intermetallic ScTi2Co3 [P4/mmm, No. 123], (110) facet, slab: large by r2SCAN => r²SCAN adsorption energy of OH -2.33 eV
intermetallic NiZn4 [I4/m, No. 87], (121) facet by r2SCAN => r²SCAN adsorption energy of OH -0.27 eV, r²SCAN ΔE_ads(Cl) -0.97 eV, difference in adsorption energy (Cl minus OH) at the r2SCAN level -0.698 eV